{"compound": "(-111)-oriented monoclinic HfO2 after surface hydroxylation (2.3 × 10¹⁴ terminal and 2.3 × 10¹⁴ bridging OH groups/cm²)", "system": "O atom (bonded to C, and to Hf of the surface) of intact adsorbed acetic acid, adsorbed at a surface density of 0.76 × 10¹⁴ per cm²", "method": "r2SCAN on r2SCAN+rVV10 geometries", "remark": "at best metastable, as a reacted form is lower", "ground-state QTAIM charge of O [e]": -1.27, "net Bader charge of the core-ionized oxygen atom, core-hole charge included [e]": -0.73, "number of electrons gained by the adsorbate on core-hole formation from Bader analysis, which overestimates the charge transfer": 0.16}
{"compound": "the gas-phase ion-pair formation e⁻ + C2H3F → CH2=CF⁺ + H⁻ + e⁻", "system": "parent molecule: fluoroethylene", "method": "ωB97M-V//ωB97X-D3(BJ)", "remark": "not checked against measurements", "thermochemical threshold at 0 K [eV]": 12.67}
{"compound": "wurtzite CdSe", "space_group": "P63mc", "system": "interstitial Ru", "method": "DD-RSH-CAM", "remark": "a lower state may be missing; spin-orbit coupling matters here, and is left out; less sure for a partly filled d or f shell; a charge may not be stable; this method missed its lab check", "(3+/2+) defect level above the top of the valence band [eV]": 0.01, "(3+/2+) defect level below the bottom of the conduction band [eV]": 2.10}
{"compound": "Co adsorbed on free-standing single-layer 2H-MoTe2", "method": "HSE06 hybrid DFT", "remark": "the same atoms are lower as another defect; such sites, shapes and spins missed their lab check", "spin magnetic moment per supercell, charge state +1 [Bohr magnetons]": 2, "nearest-neighbor Co–Te distance in charge state +1 [Å]": 2.54, "Co height above the top atomic layer in charge state +1 [Å]": 1.37, "Bader (QTAIM) charge of the Co atom, q = +1 [e]": 0.43, "nearest-neighbor Co–Te distance in charge state 0 [Å]": 2.53, "Co height above the top atomic layer in charge state 0 [Å]": 1.30}
{"compound": "amorphous In-Ga-Zn oxide (In:Ga:Zn = 1:1:4)", "system": "Zn atom (bonded to 4 O; 3.85 Å from the defect) at interstitial H (charge +1; as a hydroxyl; nearest metals Zn at 2.3 Å, Zn at 2.4 Å, Zn at 2.5 Å, Zn at 2.6 Å and In at 2.7 Å)", "method": "r2SCAN meta-GGA", "remark": "not checked against measurements; a learned potential made the glass; without the cell's charged background, about 0.2 eV higher per unit of positive charge; with the core hole its sign may differ", "initial-state Zn 1s core-level shift (CLS) from the mean Zn binding energy in the defect-free film [eV]": -0.31, "defect-induced initial-state shift in the Zn 1s binding energy of the same atom [eV]": 0.00}
{"compound": "polar tetragonal (P4mm) BaTiO3(001) slab between the (001) faces of two short-circuited gold electrodes", "system": "17 cation planes thick, ending in BaO, fcc Au strained to fit the film, abrupt single-domain model", "method": "PBEsol on r2SCAN+rVV10 geometries", "remark": "the same calculation in HSE06 missed its lab check", "EC − EF at the interface that the polarisation points away from [eV]": 1.18, "electron Schottky barrier height with polarization pointing toward the interface [eV]": 0.74, "EF − EV at the interface that the polarisation points away from [eV]": 0.64, "p-type Schottky barrier with polarisation pointing towards the interface [eV]": 1.07}
{"compound": "amorphous 2:1:1 indium-gallium-zinc oxide", "system": "O atom (neighbours Zn at 1.96 Å (which has 4 O), In at 2.19 Å (5 O), In at 2.20 Å (6 O), In at 2.23 Å (6 O); 2.37 Å from the defect) at interstitial H (charge 0; as H on metal; nearest metals Zn at 1.7 Å, In at 2.5 Å, Ga at 2.6 Å, In at 2.7 Å and In at 2.7 Å)", "method": "HSE06 on r2SCAN geometries", "remark": "a learned potential made the glass; this form is never the stable one in HSE06", "A_iso(¹⁷O) [MHz]": -30.0, "oxygen-17 principal hyperfine parameter A of smallest magnitude [MHz]": 1.0, "¹⁷O hyperfine tensor eigenvalue of second-largest magnitude [MHz]": 1.0, "principal ¹⁷O hyperfine coupling constant of largest magnitude [MHz]": -91.0}
{"compound": "one N atom replacing one O atom in amorphous Ga-Zn oxide (Ga:Zn atomic ratio 5:1)", "system": "charge +1, as N bonded to an O, with O bonded to Ga at 2.00 Å, Ga at 2.01 Å, Zn at 2.41 Å, and N bonded to Ga at 1.92 Å, Ga at 1.94 Å, Ga at 2.03 Å", "method": "r2SCAN meta-GGA", "remark": "a learned potential made the glass", "O–N bond length [Å]": 1.495, "highest harmonic frequency from a partial Hessian of the defect atoms only [1/cm]": 826, "net Bader charge of that oxygen atom [e]": -0.91, "net Bader charge of that nitrogen atom [e]": -0.88}
{"compound": "MoI* dissociation into Mo* and I* on the Si-terminated (10-11) surface of hexagonal MoSi2", "method": "optB88-vdW//rev-vdW-DF2", "remark": "the same calculation in rev-vdW-DF2 missed its lab check; the surface itself rearranges; the saddle is mainly another motion than the bond's breaking", "ETS − EIS, with the adsorbed reactant as initial state [eV]": 1.06}
{"compound": "bare W(110) slab", "system": "C atom (in C6H6N; bonded to H and 2 C, and to 2 W of the surface) of the adsorbed product of the step aniline → NHPh* + H* (aniline dissociates at a bond to H), adsorbed at a surface density of 0.88 × 10¹⁴ per cm²", "method": "r2SCAN+rVV10", "remark": "the product may have lower forms", "d(C–H) [Å]": 1.09, "shortest C–C bond length [Å]": 1.46, "longest C-C bond distance [Å]": 1.47, "shortest C–W bond length to the surface [Å]": 2.47, "maximum C–W bond distance to the substrate [Å]": 2.70, "height above the topmost non-hydrogen atom of the adsorbate-free surface [Å]": 2.1}
{"compound": "gas-phase dissociative electron attachment e⁻ + AlMe(NCO) → Al(NCO)⁻ + CH3", "method": "PBE0-D3(BJ)//ωB97X-D3(BJ)", "remark": "not checked against measurements", "thermochemical threshold at 0 K [eV]": 1.27}
{"compound": "cubic Al", "space_group": "Fm-3m, No. 225", "system": "stretched along [100] with all other stress components relaxed to a constant 4 GPa hydrostatic pressure, stress and strain in excess of their hydrostatic values", "method": "RPBE", "true tensile stress at 15% strain [GPa]": 10.2, "true tensile stress at 17.5% strain [GPa]": 11.3}
{"compound": "C2H5* ⟶ CH3CH* + H* at the Ni-terminated (100) facet of δ-phase Ni2Si (lattice constants b < a < c)", "method": "harmonic transition-state theory on RPBE//rev-vdW-DF2", "log10 of the forward rate coefficient in s⁻¹ at 200 °C": 6.6, "log10 of the forward rate coefficient in s⁻¹ at 300 °C": 7.7, "log10 of the forward rate coefficient in s⁻¹ at 400 °C": 8.5, "log10(k_rev/s⁻¹) at 300 °C, per site at unit coverages": 10.3}
{"compound": "β-Si3N4", "system": "boron incorporated on the silicon sublattice complexed with carbon incorporated on the nitrogen sublattice (B(Si)–C(N)), most favourable atomic arrangement for each defect charge", "method": "DD-r2SCAN", "remark": "not checked against measurements", "(+/0) defect level above the top of the valence band [eV]": 1.78, "pressure coefficient of ε(+1/0) − EV [meV/GPa]": -20, "d(EC − ET)/dp, +1/0 level [meV/GPa]": 34}
{"compound": "cubic GaAs", "space_group": "F-43m, No. 216", "system": "silicon replacing arsenic at the intrinsic stacking fault on the (111) plane, charge state -1", "method": "r2SCAN (VASP)", "remark": "not checked against measurements; uncertain by about 0.005 eV from the potential step across the fault", "dopant segregation energy at the site closest to the fault plane, taken from the side of the polar fault with the lower dopant energy, negative values meaning segregation is favored [eV]": 0.024, "dopant segregation energy at the most favorable site near the fault, taken from the side of the polar fault with the lower dopant energy, negative values meaning segregation is favored [eV]": 0.007}
{"compound": "amorphous In-Ga-Zn oxide (In:Ga:Zn = 1:3:6)", "system": "Zn atom (neighbours O at 1.89, 1.90 and 1.98 Å; nearest metal Ga at 2.71 Å; 2.4 Å from the defect) at an O vacancy (charge +2; the missing O was bonded to 1 Ga and 3 Zn; nearest metals Zn at 1.9 Å, Zn at 2.4 Å, Ga at 2.8 Å, Zn at 3.0 Å and Zn at 3.1 Å)", "method": "HSE06 ΔSCF on r2SCAN geometries", "remark": "not checked against measurements; a learned potential made the glass; without the cell's charged background, about 0.2 eV higher per unit of positive charge", "EB(Zn 2p) − ⟨EB(Zn 2p, defect-free film)⟩ [eV]": 0.56}